{"compound": "SiO2/Si0.75Ge0.25(110) stack with the Si0.75Ge0.25 coherently strained to silicon", "system": "Si dangling bond (backed by three Si, a centre of the Pb family) with N in place of the Si (charge 0; 1.2 Å into the Si0.75Ge0.25 from the interface; nearest its centre are N at 0.0 Å, Si at 1.8 Å and Si at 1.8 Å) in a stack", "method": "PBEsol on HSE06 geometries", "remark": "atoms' shifts narrowly missed their lab check; one small model of the interface", "change in Si 2p binding energy on introducing the defect (initial-state model, 2-atom average for the lower-valued of 2 kinds of site 1.8 Å from the defect centre) [eV]": 0.76, "initial-state contribution to the defect-induced Si 2p binding-energy shift ΔEB of an individual atom 1.8 Å from the defect center (algebraically higher of 2 distinct shifts at that distance) [eV]": 0.82, "defect-induced O 1s BE shift without final-state effects (mean of 2 atoms 2.9 Å from the defect center) [eV]": 0.16, "defect-induced initial-state Si 2p CLS of a single atom at 3.4 Å from the centre of the defect [eV]": -0.05, "defect-induced Ge 2p BE shift without final-state effects (mean of 2 atoms 3.4 Å from the defect center) [eV]": -0.08, "defect-induced initial-state Si 2p CLS of a single atom at 3.6 Å from the centre of the defect [eV]": 0.11}